First-principles data

Task: estimate the r2SCAN result for orthorhombic AlSnTi₆ (Pmm2, #25).
Answer: near-Fermi-level density of states (DOS, window half-width ≈ 0.2 eV) 0.879 states/eV per atom

Task: estimate the r2SCAN result for BaSbO3 (Pm-3m) (at 2 GPa).
Answer: near-Fermi-level density of states (DOS, window half-width ≈ 0.2 eV) 0.135 states/eV per atom, Hill shear modulus 80.97 GPa, polycrystalline Young's modulus (Hill) 206.5 GPa, elastic stiffness c11 278.8 GPa, elastic stiffness c12 90.20 GPa and elastic stiffness c44 73.12 GPa

Task: estimate the LDA result for rhombohedral tantalum disulphide (R-3m, #166) (+1% uniaxial strain along [0001]).
Answer: near-Fermi-level density of states (DOS, window half-width ≈ 0.2 eV) 0.537 states/eV per atom

Task: estimate the optB88-vdW result for tetragonal Ag₅Al₂Ca₂ (P4/mmm, #123) (remark: doubtful).
Answer: near-Fermi-level density of states (DOS, window half-width ≈ 0.2 eV) 0.483 states/eV per atom

Task: estimate the PBEsol+SOC result for tetragonal CuFe₄Ge₂Ir (P-4m2, #115).
Answer: near-Fermi-level density of states (DOS, window half-width ≈ 0.2 eV) 0.768 states/eV per atom, largest on-site spin moment 2.326 μB and magnitude of the largest atomic orbital magnetic moment 0.118 μB

Q: What does rSCAN give for tetragonal CuHfRu₂ (P4/mmm, #123) (at 12 GPa)?
A: The near-Fermi-level density of states (DOS, window half-width ≈ 0.2 eV) is 1.007 states/eV per atom.

Task: estimate the HSE06 result for hexagonal CuGeTm (P6₃mc, #186) (-2.4% uniaxial strain along [11-20]).
Answer: near-Fermi-level density of states (DOS, window half-width ≈ 0.2 eV) 0.195 states/eV per atom, spin polarization P close to the Fermi level 22.06 % and largest on-site spin moment 2.007 μB

Q: What does LDA (VWN) give for tetragonal AgAl₃Mg₄ (P4/mmm, #123)?
A: The near-Fermi-level density of states (DOS, window half-width ≈ 0.2 eV) is 0.370 states/eV per atom.

Task: estimate the LDA result for NbW2Re4 (I4mm).
Answer: near-Fermi-level density of states (DOS, window half-width ≈ 0.2 eV) 0.864 states/eV per atom

Q: What does PBEsol+SOC give for NbCr3Al2C2 (P3m1) (remark: doubtful: the average over energy may be far from the value at the Fermi level itself, and can even change the other way)?
A: The near-Fermi-level density of states (DOS, window half-width ≈ 0.2 eV) is 0.730 states/eV per atom.

Q: What does SCAN give for Ti2TaIr (Ama2)?
A: The near-Fermi-level density of states (DOS, window half-width ≈ 0.2 eV) is 0.936 states/eV per atom.

Q: What does TPSS give for Sc3Co4Zn (R-3m)?
A: The near-Fermi-level density of states (DOS, window half-width ≈ 0.2 eV) is 0.502 states/eV per atom.

Q: What does LDA give for cubic CuNi₂Sn (Fm-3m, #225) (-2% biaxial strain in the (111) plane)?
A: The near-Fermi-level density of states (DOS, window half-width ≈ 0.2 eV) is 0.490 states/eV per atom, the mean carrier speed at the Fermi energy is 6.664 10⁵ m/s, the strain energy is 11.19 meV per atom and the mean in-plane stress σ_∥ (positive = tensile) is -7.239 GPa.

Task: estimate the MS-B86bl result for cubic GaNiPdTi (F-43m, #216).
Answer: near-Fermi-level density of states (DOS, window half-width ≈ 0.2 eV) 0.791 states/eV per atom and mean carrier speed at the Fermi energy 3.099 10⁵ m/s

Task: estimate the r2SCAN result for monoclinic CoIn₂Pd₆ (C2/m, #12) (on the lattice of Pd6AuIn2).
Answer: near-Fermi-level density of states (DOS, window half-width ≈ 0.2 eV) 0.449 states/eV per atom, spin polarization P close to the Fermi level -13.76 % and largest on-site spin moment 2.124 μB

Task: estimate the PBEsol result for YWF6 (Fm-3m).
Answer: near-Fermi-level density of states (DOS, window half-width ≈ 0.2 eV) 1.583 states/eV per atom

Q: What does r2SCAN give for trigonal PdPt₃Y₂Zn₂ (P3m1, #156)?
A: The near-Fermi-level density of states (DOS, window half-width ≈ 0.2 eV) is 0.367 states/eV per atom, the Hill shear modulus is 45.67 GPa, the polycrystalline Young's modulus (Hill) is 122.6 GPa, the elastic stiffness c11 is 199.2 GPa, the elastic stiffness c12 is 112.1 GPa and the elastic stiffness c13 is 90.16 GPa.

Task: estimate the PBEsol result for trigonal Nb₅Zr₄ (P-3m1, #164) (on the lattice of Ta4Nb5).
Answer: near-Fermi-level density of states (DOS, window half-width ≈ 0.2 eV) 1.707 states/eV per atom

Task: estimate the LDA result for Cu8Al (C2/m) (remark: doubtful).
Answer: near-Fermi-level density of states (DOS, window half-width ≈ 0.2 eV) 0.304 states/eV per atom

Q: What does PBEsol give for orthorhombic rhodium monoarsenide (Pnma, #62) (-0.8% uniaxial strain along [001])?
A: The near-Fermi-level density of states (DOS, window half-width ≈ 0.2 eV) is 0.474 states/eV per atom, the strain energy is 0.486 meV per atom and the uniaxial tensile stress (negative in compression) is -1.225 GPa.

Q: What does r2SCAN-L give for orthorhombic LaRhSi₂ (Cmcm, #63) (-1% uniaxial strain along [010])?
A: The near-Fermi-level density of states (DOS, window half-width ≈ 0.2 eV) is 0.541 states/eV per atom.

Task: estimate the PBEsol result for rhombohedral Cd₃Se₃Sn₂Te₂ (R-3m, #166) (on the lattice of Sn2Ge3Se3Te2).
Answer: near-Fermi-level density of states (DOS, window half-width ≈ 0.2 eV) 0.229 states/eV per atom

Q: What does PBEsol give for L12 Pt3Ga (Pm-3m) (+2.25% shear strain between [110] and [001])?
A: The near-Fermi-level density of states (DOS, window half-width ≈ 0.2 eV) is 0.648 states/eV per atom, the mean carrier speed at the Fermi energy is 3.553 10⁵ m/s, the strain energy is 2.542 meV per atom and the tangential stress is 2.529 GPa.

Task: estimate the optPBE-vdW result for orthorhombic BaCo₂Si (Pmmn, #59).
Answer: near-Fermi-level density of states (DOS, window half-width ≈ 0.2 eV) 1.222 states/eV per atom, spin polarization P close to the Fermi level -68.92 % and largest on-site spin moment 0.935 μB